Calculated properties

HSE06 on r²SCAN geometries gives glide on (111) with slip vector 1/2[1-10] in BAs in F-43m (slip between the widely spaced atomic planes (shuffle)) (remark: not checked against measurements) a γus (normal relaxation only) of 3365 mJ/m².